First-principles data

According to r²SCAN, Fe2YP2 (space group I4/mmm, no. 139) has a largest atomic moment of 1.02 μB, a magnetisation of 0.00 T, a size of the spin polarisation at Fermi level of 0.0 % and a lead of parallel spins over the best other order of -6.7 meV per magnetic atom. At the r²SCAN+rVV10 level, YTlTe2 (space group P-3m1, no. 164) shows a bulk modulus of 36 GPa. According to r²SCAN, GdTlTe2 (space group R-3m, no. 166) has a formation energy of -1.24 eV per atom. At the HSE level, VMgRbO4 (space group P6_3, no. 173) shows a theoretical least direct gap of 5.53 eV. According to r²SCAN+rVV10, KYAgTe4 (space group P4/nmm) has a density of 5.96 g/cm³, an energy above competing phases of 21 meV/atom, a cohesive energy of 3.58 eV/atom and a states at Fermi level of 0.25 per eV per atom. At the r²SCAN level, Hg4MgTbLi (space group R3m, no. 160) shows a formation energy of -0.35 eV per atom. According to r²SCAN, Mn2NaAsS (space group P4mm, no. 99) has a volume of 22.8 Å³ per atom. At the GGA-PBE level, Ru3MnSr2Ge4 (space group C2, no. 5) shows a largest atomic moment of 2.57 μB, a magnetisation of 0.00 T, a size of the spin polarisation at Fermi level of 0.0 % and a lead of parallel spins over the best other order of -45 meV per magnetic atom.